{"formula": "Pb2O3(10-1) [P21/c]/MgB4(001) [Pnma] interface", "xc": "r2SCAN+rVV10", "work per unit area to separate the interface into two free surfaces [J/m^2]": 3.80, "shortest interatomic distance across the interface [angstrom]": 1.40, "interface dipole potential step ΔV [eV]": 0.800}